1. NbTlOBr₄ [C2]: r²SCAN+rVV10 formation energy from the elements -1.42 eV/atom
2. Au₃Mn₄Y [P4/mmm]: r2SCAN formation energy from the elements -0.44 eV/atom